1. diamond (C), S<sub>C</sub>, q = +1, 1 unpaired spin: r2SCAN minimum principal value of the onsite force-constant tensor Φ<sub>ii</sub> of the sulfur atom 36.4 eV/Å², middle eigenvalue of the on-site force-constant matrix of S 50.4 eV/Å², maximum principal value of the onsite force-constant tensor Φ<sub>ii</sub> of the sulfur atom 50.4 eV/Å²